{"compound": "ZnSiO3", "space_group": "Ibam", "system": "-0.5% uniaxial strain along [010]", "method": "DFT-LDA", "hole mass (harmonic mean over directions) [m_e]": 1.624}
{"compound": "pre-perovskite O3PbTi", "system": "+1% biaxial strain parallel to (110)", "method": "DFT (PBEsol)", "hole mass (harmonic mean over directions) [m_e]": 1.113, "energy relative to the unstrained cell [meV/atom]": 1.341, "mean in-plane stress, positive in tension [GPa]": 1.728}
{"compound": "Hf3N8Si3", "space_group": "C2, #5", "method": "DFT (PBEsol)", "remark": "doubtful", "hole mass (harmonic mean over directions) [m_e]": 1.415}
{"compound": "Al2AsGa3P4", "space_group": "Cm, #8", "system": "+2% axial strain in the [001] direction", "method": "DFT-LDA", "hole mass (harmonic mean over directions) [m_e]": 0.233}
{"compound": "AlGaN2", "space_group": "Cm, #8", "method": "DFT (PBE)", "hole mass (harmonic mean over directions) [m_e]": 0.517}
{"compound": "Se3TeZn4", "space_group": "P-43m, #215", "method": "DFT (PBEsol)", "hole mass (harmonic mean over directions) [m_e]": 0.197}
{"compound": "Mg3Te8Zn5", "space_group": "Pm, #6", "method": "DFT (r2SCAN)", "hole mass (harmonic mean over directions) [m_e]": 0.414}
{"compound": "Ge5Si4Sn", "space_group": "I-4, #82", "system": "+2% axial strain in the [100] direction", "method": "AM05", "hole mass (harmonic mean over directions) [m_e]": 0.115}
{"compound": "HfO4Zr", "space_group": "P-4m2, #115", "system": "under 3 GPa", "method": "DFT-LDA", "remark": "doubtful", "hole mass (harmonic mean over directions) [m_e]": 1.605}
{"compound": "S5SeZn6", "space_group": "P3m1, #156", "system": "-3% biaxial strain parallel to (0001)", "method": "GLLB-SC", "hole mass (harmonic mean over directions) [m_e]": 0.446}
{"compound": "Al5As7In2", "space_group": "I-4m2, #119", "system": "-3% biaxial strain parallel to (110)", "method": "DFT (PBEsol)", "hole mass (harmonic mean over directions) [m_e]": 0.182, "energy relative to the unstrained cell [meV/atom]": 14.16, "mean in-plane stress, positive in tension [GPa]": -3.201}
{"compound": "CdMg2O4Zn", "space_group": "P-4m2, #115", "system": "+2% axial strain in the [110] direction", "method": "RPBE", "remark": "doubtful", "hole mass (harmonic mean over directions) [m_e]": 0.718}
{"compound": "Ga3InO6", "space_group": "Cm, #8", "method": "PBE+D3(BJ)", "remark": "doubtful", "hole mass (harmonic mean over directions) [m_e]": 2.946}
{"compound": "As2LiNaSe4", "space_group": "Cm, #8", "system": "-1% axial strain in the [010] direction", "method": "DFT-LDA", "remark": "doubtful", "hole mass (harmonic mean over directions) [m_e]": 0.429}
{"compound": "Hf2O6Sn", "space_group": "I4/mmm, #139", "system": "under 4 GPa", "method": "DFT (r2SCAN)", "hole mass (harmonic mean over directions) [m_e]": 0.867}
{"compound": "Cd4HgMg3S8", "space_group": "Pm, #6", "method": "PW91", "hole mass (harmonic mean over directions) [m_e]": 0.458}
{"compound": "HfSe8Si2Zr", "space_group": "I-4m2, #119", "method": "DFT (PBE)", "hole mass (harmonic mean over directions) [m_e]": 0.898}
{"compound": "berlinite (AlO4P)", "space_group": "P3121, #152", "system": "+1.5% axial strain in the [11-20] direction", "method": "DFT (PBEsol)", "remark": "doubtful", "hole mass (harmonic mean over directions) [m_e]": 4.044}
{"compound": "Hf2O9Pb3Zr", "space_group": "Cmm2, #35", "method": "PBE+rVV10L", "hole mass (harmonic mean over directions) [m_e]": 0.614}
{"compound": "rhombohedral FOY", "system": "-1.2% biaxial strain parallel to (0001)", "method": "DFT (PBE)", "hole mass (harmonic mean over directions) [m_e]": 2.801}
{"compound": "cubic O3PbZr", "space_group": "Pm-3m, #221", "method": "DFT (PBEsol)", "remark": "doubtful", "hole mass (harmonic mean over directions) [m_e]": 1.545}
{"compound": "AlGaLu2O6", "space_group": "Cm, #8", "method": "DFT (PBEsol)", "remark": "doubtful", "hole mass (harmonic mean over directions) [m_e]": 1.074}
{"compound": "MgPb2S2Se", "space_group": "Imm2, #44", "system": "+0.5% biaxial strain parallel to (100)", "method": "GLLB-SC", "hole mass (harmonic mean over directions) [m_e]": 0.368}
{"compound": "AgK2S4V", "space_group": "Fddd, #70", "method": "r²SCAN+rVV10", "hole mass (harmonic mean over directions) [m_e]": 1.225}